{"compound": "rhombohedral Bi2Se3", "system": "biaxial ε_∥ = -2%, (0001) plane", "method": "optB88-vdW", "E_strain [meV atom⁻¹]": 6.242, "average in-plane stress (tensile positive) [GPa]": -1.681}
{"compound": "monoclinic MnFe2", "space_group": "C2/m", "system": "biaxial ε_∥ = -0.8%, (010) plane", "method": "MACE-MPA-0 (machine-learned potential)", "E_strain [meV atom⁻¹]": 1.137, "average in-plane stress (tensile positive) [GPa]": -2.259}
{"compound": "In2GaP3", "space_group": "Imm2", "system": "+6.75% shear strain between [010] and [001]", "method": "PBE+D3", "E_strain [meV atom⁻¹]": 16.36, "τ [GPa]": 3.239}
{"compound": "tetragonal YScN2", "space_group": "P4/mmm", "system": "+1.6% uniaxial strain parallel to [110]", "method": "rSCAN", "E_strain [meV atom⁻¹]": 3.091, "uniaxial stress (tension positive) [GPa]": 4.798}
{"compound": "BaTiO2S", "space_group": "Pmm2", "system": "-2.4% biaxial strain in the (010) plane, other dimensions held", "method": "MACE-MPA-0+D3(BJ) (machine-learned potential)", "E_strain [meV atom⁻¹]": 13.01, "average in-plane stress (tensile positive) [GPa]": -5.323}
{"compound": "ZnIn2S4", "system": "2D sheet, in-plane strain: +1.2%, biaxial", "method": "PET-MAD-S 1.6 (machine-learned potential)", "E_strain [meV atom⁻¹]": 3.184, "avg. in-plane σ_2D (tension > 0) [N/m]": 2.220}
{"compound": "hexagonal SiO2", "space_group": "P6_422", "system": "under biaxial strain of +4.5% in the (0001) plane, other dimensions fixed", "method": "rigid-ion Morse (force field)", "E_strain [meV atom⁻¹]": 47.40, "average in-plane stress (tensile positive) [GPa]": 11.30}
{"compound": "tetragonal InTe", "space_group": "I4/mcm", "system": "+2.25% shear strain between [001] and [100]", "method": "PBE", "E_strain [meV atom⁻¹]": 0.610, "τ [GPa]": 0.259}
{"compound": "tetragonal Al4PSbAs2", "space_group": "I-4", "system": "biaxial ε_∥ = +0.8%, (110) plane", "method": "MACE-MPA-0 (machine-learned potential)", "E_strain [meV atom⁻¹]": 1.353, "average in-plane stress (tensile positive) [GPa]": 1.124}
{"compound": "Si2GeSn", "space_group": "Cm", "system": "+1% biaxial strain in the (001) plane", "method": "GFN1-xTB (tight binding)", "E_strain [meV atom⁻¹]": 2.020, "average in-plane stress (tensile positive) [GPa]": 1.350}
{"compound": "B1 HfC", "system": "biaxial ε_∥ = -1%, (001) plane", "method": "PET-OMat-S (machine-learned potential)", "E_strain [meV atom⁻¹]": 4.393, "average in-plane stress (tensile positive) [GPa]": -5.750}
{"compound": "tetragonal Pt2CuAl", "space_group": "P4/mmm", "system": "biaxial ε_∥ = +1%, (100) plane", "method": "PET-MAD-S 1.6 (machine-learned potential)", "E_strain [meV atom⁻¹]": 2.295, "average in-plane stress (tensile positive) [GPa]": 2.600}